LDA run on Mg2ZnCdIn2 (space group P-4m2, #115) (remark: doubtful: it includes the strain energy of another functional's geometry) finished: MgZnIn–MgCdIn mixing energy (F-43m endmembers as reference) = -1.084 meV/atom